Calculated properties

crystal; case; theory; remark; EB(Ta 4f7/2) − EB(substrate Ta 4f7/2) [eV]
clean, distorted cubic TaN(100) surface; "surface Ta atom (bonded to 5 N, and to Si of the adsorbate; 0.6 Å below the adsorbate-free surface's top heavy atom) beside intact adsorbed SiCl4, surface coverage 0.65 nm⁻²"; RPBE ΔSCF on r2SCAN+rVV10 geometries; "its lab check passed, but had no case like this; the thin slab distorts; the surface is metastable, as it has a lower form; partly dissociated, with a bond stretched by over 18%; the slab is probably too thin, so it may be 0.4 eV off; at best metastable, as a reacted form is lower"; -0.19